Formula  Space group  Case  Theory  Remark  Result
MgSn4Se5  No. 12  -  GAM  -  electronic density of states near the Fermi level (within about 0.4 eV) 0.057 states/eV per atom
FePd9Ag2  No. 123  neutral antisite Fe on the Ag sublattice, supercell size: 24 atoms  optPBE-vdW  -  electronic density of states near the Fermi level (within about 0.4 eV) 1.009 states/eV per atom; spin polarization near the Fermi level -27.24 %; M_tot per cell 13.25 μB; largest on-site spin moment 3.240 μB
Cu11Al  P-62m  Pd substituting for Cu (site 4 of 4), 1 in 33  LDA  doubtful  electronic density of states near the Fermi level (within about 0.4 eV) 0.290 states/eV per atom
Ba7Al13  No. 164  -  r2SCAN  -  electronic density of states near the Fermi level (within about 0.4 eV) 0.433 states/eV per atom
VIr7  No. 225  neutral interstitial N atom, supercell size: 32 atoms  rMGGAC  -  electronic density of states near the Fermi level (within about 0.4 eV) 0.725 states/eV per atom
pentatungsten trisilicide  No. 15  Re at the W position (6-fold site), on 1 of 20 sublattice sites  r2SCAN  -  electronic density of states near the Fermi level (within about 0.4 eV) 0.580 states/eV per atom
Fe2Co  No. 164  -  MS0  -  electronic density of states near the Fermi level (within about 0.4 eV) 0.514 states/eV per atom; spin polarization near the Fermi level -21.23 %; largest on-site spin moment 2.571 μB
Cu3Au-type TiIr3  -  -  TM  -  electronic density of states near the Fermi level (within about 0.4 eV) 0.720 states/eV per atom
CaPd6As4  No. 187  neutral Pd-site vacancy (11-fold site), supercell size: 33 atoms  r2SCAN  -  electronic density of states near the Fermi level (within about 0.4 eV) 0.498 states/eV per atom
PdCr2Te4  I41/amd  -  rev-vdW-DF2  -  electronic density of states near the Fermi level (within about 0.4 eV) 0.532 states/eV per atom; spin polarization near the Fermi level 20.22 %; largest on-site spin moment 2.860 μB
Hf2TiTaN  No. 123  -  HSEsol  -  electronic density of states near the Fermi level (within about 0.4 eV) 0.481 states/eV per atom
Ti4Co7Ge6  No. 229  -  r2SCAN+rVV10  -  electronic density of states near the Fermi level (within about 0.4 eV) 0.737 states/eV per atom
La2VPt3Si4  No. 115  neutral antisite Si on the Pt sublattice (5-fold site), supercell size: 30 atoms  PBEsol  -  electronic density of states near the Fermi level (within about 0.4 eV) 0.509 states/eV per atom; spin polarization near the Fermi level 24.97 %; M_tot per cell 4.197 μB; largest on-site spin moment 1.300 μB
Ti2IrRhCo2Al2  No. 115  -  r2SCAN  -  electronic density of states near the Fermi level (within about 0.4 eV) 0.306 states/eV per atom; spin polarization near the Fermi level 95.76 %; largest on-site spin moment 1.284 μB
Sc3AlN2  P63/mmc  -  OFR2  -  electronic density of states near the Fermi level (within about 0.4 eV) 0.347 states/eV per atom
Pd8AuSn6  No. 148  -  MS1  -  electronic density of states near the Fermi level (within about 0.4 eV) 0.380 states/eV per atom
TaRuCoAl  No. 216  Ir at the Co position, on 1 of 8 sublattice sites  mBEEF  -  electronic density of states near the Fermi level (within about 0.4 eV) 0.315 states/eV per atom; spin polarization near the Fermi level 96.51 %; M_tot per cell 7.994 μB; largest on-site spin moment 1.468 μB
Pt5Cu3  No. 166  neutral Pt-site vacancy (site 2 of 3), supercell size: 32 atoms  rMS-RPBEl  -  electronic density of states near the Fermi level (within about 0.4 eV) 0.735 states/eV per atom
ScAuAl  No. 190  -  AM05  -  electronic density of states near the Fermi level (within about 0.4 eV) 0.481 states/eV per atom
ordered Sr0.5Ca0.5Ni2Sn  No. 187  Zn at the Sn position, 25% Zn doping  TM  -  electronic density of states near the Fermi level (within about 0.4 eV) 0.662 states/eV per atom
PdAu2Sn2  C2/c  -  PBEsol  -  electronic density of states near the Fermi level (within about 0.4 eV) 0.347 states/eV per atom
Y4Au3Al  No. 25  Cd at the Au position (site 1 of 3), on 1 of 12 sublattice sites  HISS  -  electronic density of states near the Fermi level (within about 0.4 eV) 0.613 states/eV per atom
Mn5B2Ge  Fmmm  neutral B-on-Ge antisite, 32-atom cell  r2SCAN  -  electronic density of states near the Fermi level (within about 0.4 eV) 0.500 states/eV per atom; spin polarization near the Fermi level 29.51 %; M_tot per cell 38.13 μB; largest on-site spin moment 2.614 μB
Pd3Cu4  No. 148  Zn at the Cu position (next to 8 Cu), on 1 of 16 sublattice sites  GAM  doubtful  electronic density of states near the Fermi level (within about 0.4 eV) 0.371 states/eV per atom